Simulation summary

[PET-MAD-S 1.6 (machine-learned potential)] Sc2AgCu2 in I4/mmm: V/N = 16.9 Å^3/atom